Simulation summary

crystal; space group; method; result
BeSr2Sb2; #59; r²SCAN+rVV10; total magnetic moment per atom 0.00 μ_B/atom
ordered ZnSe0.2S0.8; #160; HSE06+D3; calculated band-gap energy 2.81 eV